Si(001)/SiO2 interface, Si dangling bond (backed by three Si, a model of the Pb1 centre) with added Cl near the interface, depth in Si = 0.7 Å, relative to interface 2
functional: HSE06 hybrid DFT
remark: one site in one model; shallow levels aren't counted; a lower structure may be missing
most stable charge state over the full Si bandgap: 0.00 e